DFT results

Within r2SCAN ΔSCF on r2SCAN+rVV10 geometries, a C atom (in C3H10N, which has no bond to the surface; bonded to 2 H, N and C) of reacted HNEtMe (turned into C3H10N (with H from the slab, with no bond to the surface)) on hydroxylated α-cristobalite SiO₂(101) (single silanols, 4.9 OH/nm²) (surface coverage 0.61 nm⁻²) (remark: not checked against measurements; other products may be lower) is found to have a core-level C 1s binding-energy shift (relative to C bonded to 2 H, N and C in gaseous HNEtMe) of 0.79 eV, an initial-state part of the C 1s shift (relative to C bonded to 2 H, N and C in gaseous HNEtMe) of 1.55 eV and a final-state (screening) part of the C 1s shift (relative to C bonded to 2 H, N and C in gaseous HNEtMe) of -0.76 eV.